Calculated properties

MVS predicts that the (100) surface of tetragonal CaPtSiGe₂ (I4mm, no. 107) (slab thickness = 17.4 Å) has a density of states N(E) averaged over approximately E_F ± 0.2 eV of 0.296 states/eV per atom.
PBEsol gives the (100) surface of tetragonal intermetallic Mn₃Fe (I4/mmm, no. 139) (slab thickness = 3.5 Å) (remark: doubtful) a density of states N(E) averaged over approximately E_F ± 0.2 eV of 1.074 states/eV per atom, a near-E_F spin polarization of -34.61 % and a maximum site-projected spin moment of 3.738 μB.
r2SCAN+SOC gives the (101) surface of tetragonal intermetallic Ti₃Mo₂Zn (P4/mmm, no. 123) (slab thickness = 12.0 Å) (remark: doubtful: it includes the strain energy of another functional's geometry) a surface energy σ of 2.4 J/m^2.
r²SCAN gives Ca6Cu2PdAu3 (Cmmm) a Cu–neighbour distance averaged over the 8 closest atoms of 3.079 angstrom.
HSE06 predicts that a neutral nickel monovacancy in tetragonal intermetallic Hf₄NiAl (P4/mcc, no. 124) (calculated in a cell of 24 atoms) has a density of states N(E) averaged over approximately E_F ± 0.4 eV of 0.888 states/eV per atom.
PBEsol gives the (110) surface of tetragonal intermetallic CrCo₄ (I4/m, no. 87) (slab thickness = 3.9 Å) (remark: doubtful) a density of states N(E) averaged over approximately E_F ± 0.2 eV of 1.503 states/eV per atom, a near-E_F spin polarization of -39.66 % and a maximum site-projected spin moment of 1.593 μB.
r²SCAN gives carbon-site arsenic (site 1 of 3) in orthorhombic SnSi₅C₃Ge₃ (Pmm2, no. 25) (substitution level 1/12) an a-axis lattice constant of 3.591 angstrom, a lattice parameter b of 3.611 angstrom, a c-axis length of 15.44 angstrom, an average nearest-neighbor distance at the 4-coordinate dopant site of 2.477 angstrom and a ΔV/V (per-atom volumes) of 2.791 %.
SevenNet-l3i5 (machine-learned potential) gives a neutral germanium-on-palladium antisite in tetragonal palladium nickel germanide PdNiGe (P4/nmm, no. 129) (24-atom supercell, elemental reference states) a defect formation enthalpy ΔH_f of 1.4 eV.
rVV10 predicts that a sheet of VPt3S3Se5 (Cm) (2 layers) (remark: doubtful) has an ionisation energy of 5.4 eV.
PBEsol gives the (100) surface of Fe5Ga (C2/m) (13.8 Å film) a surface energy σ of 2.8 J/m^2.
r²SCAN gives a neutral carbon interstitial defect in tetragonal intermetallic HfRuGa₅ (P4/mmm, no. 123) (28-atom supercell, elemental reference states) a defect formation enthalpy ΔH_f of 1.4 eV.
r2SCAN+SOC predicts that the (110) surface of tetragonal intermetallic Ru₂ZnAl₃ (P4/mmm, no. 123) (slab thickness = 8.8 Å) has a vacuum work function of 4.6 eV.
HSE06 predicts that the (001) surface of orthorhombic niobium cobalt germanide NbCoGe (Pnma, no. 62) (slab thickness = 14.2 Å) has a computed VBM–CBM gap of 0.0 eV.
When undoped HfO2 (phase not stated) is measured, the band gap is 5.6 eV. PBEsol gives hafnium-site cadmium in cotunnite HfO₂ (Pnma, no. 62) (substitution level 1/8) a computed max. energy gap near E_F of 3.551 eV and a computed E_gap (HOMO-LUMO) of 0.000 eV.
PBEsol predicts that substitutional cadmium (site 2 of 2) in 4H-Ge (P6₃/mmc, no. 194) (substitution level 1/72) (remark: doubtful) has a substitution energy of 1.1 eV.
r²SCAN gives monoclinic Ga₄N₃As (Cm, no. 8) a density of states N(E) averaged over approximately E_F ± 0.4 eV of 0.053 states/eV per atom.
r²SCAN predicts that the (010) surface of monoclinic KGeF₂Cl (P2₁/m, no. 11) (slab thickness = 5.9 Å) has a surface energy σ of 0.2 J/m^2.
LDA gives the (110) surface of tetragonal intermetallic Cr₃Pd₂ (I4/mmm, no. 139) (slab thickness = 5.9 Å) (remark: doubtful) a density of states N(E) averaged over approximately E_F ± 0.2 eV of 1.291 states/eV per atom, a near-E_F spin polarization of 27.09 % and a maximum site-projected spin moment of 2.693 μB.
rVV10 predicts that a freestanding sheet of monoclinic platinum tin vanadium selenide PtSnV₂Se₈ (C2/m, no. 12) (N = 2 layers) (remark: doubtful: the cells may differ in a second way, such as a distortion that only some of them made, so their differences needn't come from the stated change) has a cleavage energy E_cl of 0.4 J/m^2.
HSE06 gives aluminum-site boron in trigonal In₇AlAs₃Sb₅ (P3m1, no. 156) (substitution level 1/4) (remark: doubtful: it includes the strain energy of another functional's geometry) a substitution energy of 3.6 eV.
HSE12s gives calcium-site hafnium in tetragonal calcium magnesium antimonide CaMgSb (I4/mmm, no. 139) (substitution level 1/18) a density of states N(E) averaged over approximately E_F ± 0.4 eV of 0.187 states/eV per atom.
PBEsol+DMFT gives the (110) surface of tetragonal manganese gallium germanide Mn₂GaGe (I4mm, no. 107) (slab thickness = 5.7 Å) a computed VBM–CBM gap of 0.0 eV.
r2SCAN+rVV10 predicts that a neutral gold-on-nickel antisite in rhombohedral intermetallic NiAuCu₂Zn₄ (R-3m, no. 166) (32-atom supercell, elemental reference states) has a defect formation enthalpy ΔH_f of 0.0 eV.
MS-B86bl gives the (100) surface of LaIr2Al2 (P4/nmm) (6.4 Å film) a vacuum work function of 3.9 eV.
SCAN+rVV10 predicts that tetragonal Cs₂GeCl₄Br₂ (I4/mmm, no. 139) has a computed E_g^dir of 2.084 eV.
optPBE-vdW predicts that Fe substituting for Co in Nb2CoNi3 (P63/mmc) (1 in 6) has a density of states N(E) averaged over approximately E_F ± 0.4 eV of 1.448 states/eV per atom, a near-E_F spin polarization of -0.53 % and a maximum site-projected spin moment of 1.992 μB.
LDA gives the (100) surface of tetragonal neptunium arsenide NpAs₂ (P4/nmm, no. 129) (slab thickness = 9.8 Å) a vacuum work function of 4.1 eV.
HSE06 gives the (110) surface of triclinic La₆CN₂ (P-1, no. 2) (slab thickness = 9.2 Å) (remark: doubtful: it includes the strain energy of another functional's geometry) a surface energy σ of 0.7 J/m^2.
r²SCAN predicts that a neutral cobalt-on-germanium antisite in cubic titanium manganese cobalt germanide TiMnCoGe (F-43m, no. 216) (calculated in a cell of 32 atoms) has an avg. 1NN radial relaxation around the defect (+ outward, − inward) of -0.027 angstrom and a largest host-atom relaxation distance of 0.061 angstrom.
rev-vdW-DF2 gives orthorhombic ZrSSe (Pnma, no. 62) (remark: doubtful: it includes the strain energy of another functional's geometry) an E_form of -1.5 eV per atom.
PBEsol predicts that boron-site nickel in orthorhombic Ca₂BN₂F (Pnma, no. 62) (substitution level 1/8) has a substitution energy of 4.8 eV.
r²SCAN predicts that the (110) surface of BaIrIn2 (Cmcm) (4.1 Å film) (remark: doubtful) has a vacuum work function of 3.3 eV.